Task: estimate the hybrid DFT (HSE06) result for a neutral vacant Se site (Va_Se) (next to 1 La, 2 Sc and 3 Tl) in Tl2ScLaSe4 (space group P2/m) (supercell size: 32 atoms).
Answer: calculated max. energy gap near E_F 1.137 eV and calculated energy of the lowest unoccupied state relative to the highest occupied state 0.580 eV

Task: estimate the hybrid DFT (HSE06) result for a two-dimensional crystal of ordered SnS0.25Se1.75.
Answer: calculated max. energy gap near E_F 1.618 eV and calculated energy of the lowest unoccupied state relative to the highest occupied state 1.618 eV

Task: estimate the hybrid DFT (HSE06) result for a neutral Al antisite on the Ge site (Al_Ge) (site 1 of 2) in Al2Ge2O7 (space group P2_1/m) (supercell size: 44 atoms).
Answer: calculated max. energy gap near E_F 2.522 eV, calculated energy of the lowest unoccupied state relative to the highest occupied state 2.514 eV, total spin magnetic moment of the cell 1 μ_B and largest atomic spin magnetic moment 0.449 μ_B

Task: estimate the hybrid DFT (HSE06) result for a neutral vacant S site (Va_S) (site 7 of 7) in ordered Mg0.125Zn0.875S0.875Se0.125 (space group P3m1) (supercell size: 48 atoms).
Answer: calculated max. energy gap near E_F 2.594 eV and calculated energy of the lowest unoccupied state relative to the highest occupied state 2.594 eV

Q: What does HISS give for Tl at the Al position (Tl_Al) in 2H-copper aluminum oxide (1 in every 18 substituted)?
A: The calculated max. energy gap near E_F is 4.083 eV and the calculated energy of the lowest unoccupied state relative to the highest occupied state is 4.083 eV.

Task: estimate the DFT-PBEsol result for Pb substituting for Ti in ilmenite-type ZnTiO3 (space group R-3) (1 in 8).
Answer: calculated max. energy gap near E_F 2.397 eV and calculated energy of the lowest unoccupied state relative to the highest occupied state 2.397 eV
When undoped ZnTiO3 (R-3) is measured, the band gap is 3.1 eV.

Task: estimate the r2SCAN+D3(BJ)-ATM result for scheelite-type yttrium orthovanadate.
Answer: calculated max. energy gap near E_F 3.179 eV and calculated energy of the lowest unoccupied state relative to the highest occupied state 3.179 eV
As measured, YVO4 (I41/amd) has a band gap of 3.5 eV (host of activated phosphor).

Q: What does DD-RSH-CAM give for Te at the I position (Te_I) (site 1 of 2) in BiTl2NaI6 (space group R3) (1 in every 18 substituted)?
A: The calculated max. energy gap near E_F is 1.703 eV, the calculated energy of the lowest unoccupied state relative to the highest occupied state is 1.606 eV, the total spin magnetic moment of the cell is 1 μ_B and the largest atomic spin magnetic moment is 0.462 μ_B.